r2SCAN+U predicts that triclinic Gd3CuO6 (P-1) has a density of 7.84 g/cm³ and an energy above competing phases of 27 meV/atom.
r²SCAN gives orthorhombic K3Zn3As2P (Cmcm) a density of 3.58 g/cm³, an energy above competing phases of 0 meV/atom and a cohesive energy of 2.39 eV/atom.
r2SCAN+rVV10 predicts that rock-salt thulium antimonide has a density of 8.58 g/cm³, an energy above competing phases of -300 meV/atom and a states at Fermi level of 0.11 per eV per atom.
r²SCAN predicts that wurtzite manganese(II) oxide has a density of 4.58 g/cm³, an energy above competing phases of 8 meV/atom and a cohesive energy of 4.94 eV/atom. Experiment gives MnO (Fm-3m) a density of 5.39 g/cm³ (single crystal, 298 K) and a cohesive energy of 915.1 kJ/mol (298.15 K, atomisation enthalpy at 298 K).
r2SCAN+rVV10 predicts that monoclinic Ga12SbAs4P7 (Cm) has a density of 4.75 g/cm³, an energy above competing phases of 33 meV/atom and a cohesive energy of 3.61 eV/atom.
r²SCAN predicts that trigonal Ti2Au4N (P-3m1) (NSP calculation) has a density of 13.93 g/cm³, a cohesive energy of 4.69 eV/atom and a states at Fermi level of 0.494 per eV per atom.
r²SCAN predicts that tetragonal BaTiO2(O2) (P4bm) has a density of 4.70 g/cm³, an energy above competing phases of 209 meV/atom and a cohesive energy of 5.63 eV/atom.
r²SCAN predicts that NdO (Fm-3m) has a density of 8.38 g/cm³, an energy above competing phases of 65 meV/atom and a states at Fermi level of 0.39 per eV per atom.
r²SCAN predicts that Ti2FeCo3GaGe (Cmme) has a density of 7.98 g/cm³, an energy above competing phases of 45 meV/atom, a cohesive energy of 4.81 eV/atom and a states at Fermi level of 0.26 per eV per atom.
r²SCAN gives tetragonal BaSr2VO5 (I4/mcm) a density of 5.24 g/cm³, an energy above competing phases of 17 meV/atom and a cohesive energy of 5.72 eV/atom.
r2SCAN+rVV10 predicts that monoclinic AgZnInTe3 (Cm) has a density of 5.87 g/cm³, an energy above competing phases of 14 meV/atom and a cohesive energy of 2.86 eV/atom.
r²SCAN predicts that orthorhombic Sr6Mn2TiGe3O18 (Cmmm) has a density of 5.92 g/cm³, an energy above competing phases of 46 meV/atom and a cohesive energy of 5.49 eV/atom.
r2SCAN+rVV10 predicts that tetragonal NaSrGeSe (P-42m) has a density of 3.86 g/cm³, an energy above competing phases of 113 meV/atom and a cohesive energy of 3.64 eV/atom.
r2SCAN+rVV10 predicts that tetragonal KSrCa3Co8GaGe7 (I4mm) has a density of 5.53 g/cm³, an energy above competing phases of 77 meV/atom, a cohesive energy of 4.17 eV/atom and a states at Fermi level of 0.43 per eV per atom.
r2SCAN+rVV10 predicts that monoclinic CoNb4S9 (Cm) has a density of 3.80 g/cm³, an energy above competing phases of 204 meV/atom, a cohesive energy of 5.22 eV/atom and a states at Fermi level of 0.23 per eV per atom.
r2SCAN+rVV10 gives trigonal LiCaYMg3N4 (P3m1) a density of 3.51 g/cm³, an energy above competing phases of 28 meV/atom and a cohesive energy of 4.42 eV/atom.
r²SCAN predicts that monoclinic Nb7As2S14 (P21) has a density of 4.64 g/cm³, an energy above competing phases of 32 meV/atom, a cohesive energy of 5.08 eV/atom and a states at Fermi level of 0.17 per eV per atom.
r²SCAN gives rhombohedral calcium orthotellurate (Ca3TeO6) (R-3) a density of 4.07 g/cm³, an energy above competing phases of -75 meV/atom and a cohesive energy of 5.18 eV/atom.
PBEsol predicts that Pt3BiSb2 (Cmcm) has a density of 13.50 g/cm³ and a states at Fermi level of 0.45 per eV per atom.
r²SCAN predicts that rhombohedral NaSiB3 (R-3m) has a density of 2.35 g/cm³, an energy above competing phases of -63 meV/atom and a cohesive energy of 5.02 eV/atom.
r²SCAN gives hexagonal ScPt (P63/mmc) a density of 9.97 g/cm³, an energy above competing phases of 98 meV/atom, a cohesive energy of 6.08 eV/atom and a states at Fermi level of 0.45 per eV per atom.
r²SCAN predicts that orthorhombic TiRu4Al5 (Cmmm) has a density of 7.08 g/cm³, an energy above competing phases of -19 meV/atom, a cohesive energy of 5.60 eV/atom and a states at Fermi level of 0.26 per eV per atom.
r²SCAN predicts that TaCu3Po3Se (R3m) has a density of 8.30 g/cm³, an energy above competing phases of 15 meV/atom and a cohesive energy of 3.78 eV/atom.
r2SCAN+rVV10 gives cubic MgInF3 (Pm-3m) a density of 4.92 g/cm³, an energy above competing phases of 92 meV/atom and a cohesive energy of 4.40 eV/atom.